Computed values

According to r2SCAN, stannite copper cadmium tin selenide (No. 121) (biaxial ε_∥ = -0.5%, (001) plane) has a total energy per atom referenced to zero strain of 0.254 meV per atom and an average in-plane stress (σ_xx + σ_yy)/2 (tensile > 0) of -0.310 GPa.
According to PBEsol, ordered Hg0.5Zn0.5S (No. 156) (pressure: 1 GPa) has a volume of 22 A^3/atom.
At the PBEsol level, TiIrO4 (No. 14) shows a lattice constant a of 5.525 angstrom, a b-axis lattice constant of 4.613 angstrom, a lattice parameter c of 5.457 angstrom, a density ρ of 7.999 g/cm³, an average nearest-neighbour interatomic distance of 1.943 angstrom and an interaxial angle β in the conventional cell of 114.8 degrees.
According to PBEsol, NiPtAg2Ru4 (No. 123) (same cell size and shape as NiPtAg2Cu4) has an average nearest-neighbour interatomic distance of 2.549 angstrom and an avg. 1NN shell distance (Ru site) of 2.704 angstrom.
At the revPBE+D3(BJ) level, Cd2ZnSeTe2 (No. 156) shows a lowest optical-branch frequency at the BZ center (negative for an imaginary mode) of 14.50 cm^-1.
According to PBEsol, mercuric sulfide (No. 186) (P63mc starting geometry (form 2)) has a total energy with respect to the P63mc structure (form 1) of 0.04 meV per atom.
At the PW91 level, MgSnS2 (No. 99) shows a hole eff. mass (directional harmonic avg.) of 0.738 m_e.
At the HSE06 level, rutile titania shows a theoretical bandgap of 3.2 eV. As measured, it has a band gap of 3.1 eV (rutile).